{"formula": "α-tungsten diphosphide", "case": "vanadium-on-W substitution, 25% V", "xc": "GGA-PBEsol", "density of states N(E) averaged over approximately E_F ± 0.4 eV [states/eV per atom]": 0.361}
{"formula": "Sn₄GeSSe₉", "sg": "Cm", "xc": "r²SCAN+D3(BJ)", "electron effective mass m* [m_0]": 0.43}
{"formula": "Co₂PdSi₂", "sg": "P4/mbm", "case": "Bi-on-Si substitution, 1 in 12", "xc": "MS0", "remark": "doubtful: it includes the strain energy of another functional's geometry", "ΔE_sub [eV]": 3.61}
{"formula": "H3OBr", "sg": "R3m", "case": "sheet, 3 layers", "xc": "HSE06+D3", "remark": "doubtful", "electron affinity χ [eV]": 3.25}
{"formula": "NaAg2TlSe2", "sg": "P-3m1", "case": "(11-20) surface, 11.1 Å film", "xc": "SCAN", "IP [eV]": 4.72}
{"formula": "SrCa₂Zn₉", "sg": "C2/m", "case": "Mg-on-Zn substitution (site 3 of 3), 1 in 27", "xc": "GGA-PBEsol", "density of states N(E) averaged over approximately E_F ± 0.4 eV [states/eV per atom]": 0.432}
{"formula": "SrPdTe", "sg": "I4₁md", "xc": "SCAN+rVV10", "remark": "doubtful: it includes the strain energy of another functional's geometry", "formation energy [eV per atom]": -1.25}
{"formula": "Ru4IrNiAl4", "sg": "P4mm", "case": "(110) surface, 8.3 Å film", "xc": "MS-PBEl", "density of states N(E) averaged over approximately E_F ± 0.2 eV [states/eV per atom]": 0.942}
{"formula": "Sc₂BiSe(112̄0)", "sg": "R3m", "case": "7.8 Å film", "xc": "GGA-PBEsol", "E_vac − E_F [eV]": 3.83}
{"formula": "CsLuTe₂(112̄0)", "sg": "R3̄m", "case": "4.4 Å film", "xc": "GGA-PBEsol", "IP [eV]": 4.82}
{"formula": "TiAu₂Ga", "sg": "P4/mmm", "xc": "r²SCAN", "a-axis length [Å]": 3.056, "lattice constant c [Å]": 7.242, "ρ [g/cm^3]": 12.56, "average nearest-neighbor distance [Å]": 2.817, "average bond length from Au to its 12 closest atoms [Å]": 2.898}
{"formula": "Cu₄In₃Bi", "sg": "Pmm2", "xc": "SG4", "formation energy [eV per atom]": 0.05}
{"formula": "PdAu₂Sn₂(001)", "sg": "C2/c", "case": "13.1 Å film", "xc": "GGA-PBEsol", "density of states N(E) averaged over approximately E_F ± 0.2 eV [states/eV per atom]": 0.392}
{"formula": "In₂Se₅", "sg": "C2/m", "xc": "SevenNet-l3i5+D3(BJ) (machine-learned potential)", "polycrystalline shear modulus in the Voigt-Reuss-Hill approximation [GPa]": 9.14, "E_VRH [GPa]": 23.83, "isotropic Poisson ratio (VRH)": 0.304}
{"formula": "Ti₂VMoC₄", "sg": "R3m", "xc": "GGA-PBEsol", "formation energy [eV per atom]": -0.61}
{"formula": "CaIrO3-type magnesium metagermanate", "case": "Sr-on-Mg substitution, 1 in 6", "xc": "HSE", "a-axis length [Å]": 2.856, "cell length b [Å]": 9.559, "lattice constant c [Å]": 7.006, "average nearest-neighbor distance at the 8-coordinate dopant site [Å]": 2.394, "volume change per atom [%]": 5.472}
{"formula": "Si₄C", "sg": "I4₁/amd", "xc": "rMS-RPBEl", "density of states N(E) averaged over approximately E_F ± 0.4 eV [states/eV per atom]": 0.086}
{"formula": "SrAlNbO5", "sg": "C2/c", "case": "Sn substituting for Nb, 1 in 4", "xc": "HSE", "remark": "doubtful: it includes the strain energy of another functional's geometry", "ΔE_sub [eV]": 7.17}
{"formula": "AgSnBi", "sg": "F4̄3m", "case": "Hg-on-Ag substitution, 1 in 8", "xc": "HSE", "density of states N(E) averaged over approximately E_F ± 0.4 eV [states/eV per atom]": 0.315}
{"formula": "In₃Ga₄Ge₂", "sg": "P6̄2m", "xc": "r²SCAN", "formation energy [eV per atom]": 0.13}
{"formula": "Mg₃AuAg₂", "sg": "P4/mmm", "xc": "EAM (force field)", "elastic tensor component C11 [GPa]": 71.27, "elastic tensor component C12 [GPa]": 87.41, "elastic tensor component C13 [GPa]": 76.92, "elastic tensor component C33 [GPa]": 86.71, "elastic tensor component C44 [GPa]": 47.90}
{"formula": "WC-type niobium mononitride", "sg": "P6̄m2", "xc": "r²SCAN+SOC", "density of states N(E) averaged over approximately E_F ± 0.4 eV [states/eV per atom]": 0.121}
{"formula": "Sc₂HfB₆(101̄0)", "sg": "P6/mmm", "case": "18.8 Å film", "xc": "HSE", "computed energy band gap [eV]": 0.00}
{"formula": "ScZr₂Au₆(010)", "sg": "C2/m", "case": "15.3 Å film", "xc": "HISS", "computed energy band gap [eV]": 0.00}